{"formula": "PtAgAu3", "sg": "C2/c", "xc": "r²SCAN", "imaginary part of the interband dielectric function at 3 eV": 9.8, "imaginary part of the interband dielectric function at 5 eV": 4.9}
{"formula": "NbSn3", "sg": "Imm2", "xc": "r²SCAN", "imaginary part of the interband dielectric function at 0.5 eV": 22, "imaginary part of the interband dielectric function at 0.75 eV": 16, "imaginary part of the interband dielectric function at 1 eV": 17, "imaginary part of the interband dielectric function at 1.25 eV": 19, "imaginary part of the interband dielectric function at 1.5 eV": 19, "imaginary part of the interband dielectric function at 2 eV": 29}
{"formula": "La3SeS2", "sg": "P-3m1", "xc": "r²SCAN+rVV10", "imaginary part of the interband dielectric function at 3 eV": 2.1, "imaginary part of the interband dielectric function at 5 eV": 5.0}
{"formula": "YTi5", "sg": "P-62m", "xc": "r²SCAN", "imaginary part of the interband dielectric function at 3 eV": 16, "imaginary part of the interband dielectric function at 5 eV": 6.3}